Simulation summary

crystal  symmetry  functional  result
NiFe₃  Immm, No. 71  DFT (r2SCAN)  worst-axis resistivity scaling figure of merit ρ0 × λ 8.98 ×10⁻¹⁶ Ω m²; current spin polarisation P 60 %
Zn₂LaCa₂Si₂  R-3m, No. 166  r2SCAN+rVV10  electronic density of states at the Fermi level N(EF) 0.53 per eV per atom
GaCuMgY  F-43m, No. 216  DFT (r2SCAN)  orbital-resolved DOS at EF for Y 4d (eV⁻¹ per Y atom) 0.54; orbital-resolved DOS at EF for Cu 3d (eV⁻¹ per Cu atom) 0.068; orbital-resolved DOS at EF for Ga 4s (eV⁻¹ per Ga atom) 0.013; orbital-resolved DOS at EF for Ga 4p (eV⁻¹ per Ga atom) 0.36
Fe₂Mn₃Si₃  P6₃/mcm, No. 193  DFT (r2SCAN)  dNN(Fe–Fe) 2.35 angstrom; shortest Fe–Si distance 2.41 angstrom; shortest Mn–Si distance 2.42 angstrom
BaCu2HfS4  I222  DFT (r2SCAN)  average atomic basin volume of barium from Bader analysis 27.6 Å³; average atomic basin volume of copper from Bader analysis 16.1 Å³; average atomic basin volume of hafnium from Bader analysis 14.2 Å³; average atomic basin volume of sulfur from Bader analysis 29.3 Å³
Ca2PdGa7  P-4m2  DFT (r2SCAN)  electronic density of states at the Fermi level N(EF) 0.29 per eV per atom
NiCa₂O₄  I4/mmm, No. 139  r2SCAN+U  mean atoms-in-molecules (AIM) charge on Ca 1.59 e; mean atoms-in-molecules (AIM) charge on Ni 1.53 e; mean atoms-in-molecules (AIM) charge on O -1.18 e
Mn₂Na₁₄O₉  P-3, No. 147  r2SCAN+U  mean atoms-in-molecules (AIM) charge on Na 0.83 e; mean atoms-in-molecules (AIM) charge on Mn 1.29 e; mean atoms-in-molecules (AIM) charge on O -1.58 e
Nb₄C₂PS  P-6m2, No. 187  DFT (r2SCAN)  electronic density of states at the Fermi level N(EF) 0.37 per eV per atom
CrBr2F2  Cmmm  hybrid DFT (HSE06)  magnitude of the largest Cr magnetic moment within atomic spheres 2.45 Bohr magnetons; magnitude of the largest Br magnetic moment within atomic spheres 0.23 Bohr magnetons
Be₃Fr₂S₄  Ibam, No. 72  DFT (r2SCAN)  hole eff. mass (b direction) 2.1 m_e; hole effective mass along the a axis 2.4 m_e; hole eff. mass (c direction) 3.8 m_e
C₁₂H₉ClN₂O  P-1, No. 2  r2SCAN+rVV10 shifted to the HSE06 gap  long-wavelength refractive index 1.85; ε_inf 3.43; index of refraction n for 589 nm light 1.92; long-wavelength refractive-index anisotropy 0.591; birefringence at 589 nm 0.699; Abbe number Vd 15
Ga₂Zn₂Mg  I4/mmm, No. 139  DFT (r2SCAN)  dNN(Ga–Ga) 2.43 angstrom; shortest Zn–Ga distance 2.54 angstrom; shortest Mg–Ga distance 3.03 angstrom
InMn₂AgSe₄  I-42m, No. 121  r2SCAN + spin-orbit coupling  magnetic anisotropy constant K -0.048 MJ/m³; E_MCA -0.031 meV per magnetic atom
PdMoZr₂  P4/mmm, No. 123  DFT (r2SCAN)  worst-axis resistivity scaling figure of merit ρ0 × λ 11.1 ×10⁻¹⁶ Ω m²
Zr4AlC2S  P-6m2  DFT (r2SCAN)  unscreened plasma energy of the conduction electrons 2.96 eV; minimum Drude plasma frequency over polarization directions 1.80 eV; lowest plasmon excitation energy 18.83 eV; solar absorptance of an opaque sample 50 %; visible light transmittance of a 10 nm film 33 %; spectral extent of optical hyperbolicity 0.00 eV
Ba2Ga2Ge2As  C2/m  DFT (r2SCAN)  theoretical electronic band gap 0.00 eV
GaZr₂N  P6₃/mmc, No. 194  DFT (r2SCAN)  shear modulus μ 98.7 GPa; elastic modulus (E) 244 GPa; ν 0.24; mass density 6.86 g cm⁻³; bulk modulus under hydrostatic loading 156 GPa; universal elastic anisotropy (AU) 0.06
IrGe₂  C2/m, No. 12  DFT (r2SCAN)  dNN(Ge–Ge) 2.41 angstrom; shortest Ir–Ge distance 2.49 angstrom
Bi₂Au₆Ba  Immm, No. 71  r2SCAN+rVV10  interband imaginary permittivity ε″ at 0.5 eV 42; interband imaginary permittivity ε″ at 0.75 eV 32; interband imaginary permittivity ε″ at 1 eV 28; interband imaginary permittivity ε″ at 1.25 eV 24; interband imaginary permittivity ε″ at 1.5 eV 24; interband imaginary permittivity ε″ at 2 eV 24
Al₃Ga₂Zn₃  Cmcm, No. 63  DFT (r2SCAN)  interband imaginary permittivity ε″ at 0.5 eV 206; interband imaginary permittivity ε″ at 0.75 eV 121; interband imaginary permittivity ε″ at 1 eV 64; interband imaginary permittivity ε″ at 1.25 eV 44; interband imaginary permittivity ε″ at 1.5 eV 34; interband imaginary permittivity ε″ at 2 eV 36
CuAgSr₂F₈  P-1, No. 2  DFT (r2SCAN)  band gap pressure coefficient -3.2 meV/GPa; theoretical band gap volume deformation potential 0.15 eV; theoretical volume deformation potential of the minimum direct band gap -0.08 eV; logarithmic derivative of the magnetic moment with respect to volume 0.09; bulk modulus under hydrostatic loading 47.7 GPa
EuCdPb  P63mc  DFT (r2SCAN)  absolute local spin moment on Eu including SOC 6.88 Bohr magnetons; total spin moment M_spin with spin–orbit coupling (SOC) 7.00 μB per formula unit
OsRb₄N₃  P-1, No. 2  r2SCAN+rVV10 shifted to the HSE06 gap  long-wavelength refractive index 2.10; ε_inf 4.40; index of refraction n for 589 nm light 1.93; long-wavelength refractive-index anisotropy 0.202; birefringence at 589 nm 0.445; direct absorption onset at α = 1 μm⁻¹ 1.24 eV